Computed values

Calculations on an In atom (bonded to 5 O at 2.10 to 2.22 Å) in low-density amorphous InGaZnO4 (5.53 g/cm³) (defect-free, melt-quenched sample 8) with r2SCAN with semicore states (remark: such values missed their lab check, which had only other elements; a learned potential made the glass) yield a ¹¹⁵In nuclear quadrupole coupling constant (C_Q) of -164 MHz.